[r2SCAN+U] NiGe(OH)6 [P-1], neutral O vacancy: total magnetic moment difference (cell with one vacancy minus perfect cell) = 0.00 μB
[G0W0@r2SCAN (with r2SCAN's spin-orbit coupling added)] SrLaAlO4 [I4mm]: smallest direct bandgap in single-shot GW (G₀W₀) with spin–orbit effects = 5.67 eV, calculated ΔEg (direct minus fundamental, SOC-corrected G0W0) = 0.22 eV
[r²SCAN] Ca7PtTa16O48 (001) surface [I4/mmm] (remark: perhaps lowered by a distortion): E_surf = 1.32 J m⁻²
[r²SCAN] AlB3C3 [R-3c], elements: metals: minimum swap energy ΔE_swap over pairs of unlike atoms = 1.94 eV
[r2SCAN+rVV10] ordered Mg0.5Hg0.5Te [I-42d]: net spin moment = 0.00 μ_B/atom
[r²SCAN] L21 Au2MnAl (110) surface, slab: large: H adsorption energy (r2SCAN) = 0.06 eV, ΔE_CO* (r2SCAN) = -0.68 eV, r²SCAN adsorption energy difference ΔE_H − ΔE_CO = 0.74 eV
[the study of a defect in HSE06 (with r2SCAN+rVV10's lattice and size correction)] GaAlSe3 [Cmc2_1], Se vacancy: donor level below the CBM (HSE06) = 1.75 eV, HSE06-calculated depth of the deepest anion vacancy defect level, measured from the nearer of the VBM and CBM = 0.90 eV
[RPBE] Ru3BiSb5 [Pc], (010) surface: energy of hydrogen adsorption with the revised Perdew–Burke–Ernzerhof (RPBE) functional = 0.14 eV
[r2SCAN+rVV10] Ga(OH)2F (100) surface [P-1] (remark: about 0.6 eV less on a face of like energy): E_vac − E_CBM (semilocal DFT) = 4.55 eV, semilocal ionization energy = 9.20 eV
[r2SCAN+rVV10] Ga2SnGeTe2 [R3m]: density = 5.43 g/cm³, energy relative to the most stable decomposition products = 24 meV atom⁻¹, cohesive energy per atom = 3.35 eV/atom
[r²SCAN] Pt3Sn2 [Cmcm]: ΔEf = -0.50 eV/atom
[HSEsol] Ca2MgSc2HfO8 [P2_1/c]: calculated minimum direct energy gap = 5.34 eV, density = 5.22 g/cm³, energy relative to the most stable decomposition products = 33 meV atom⁻¹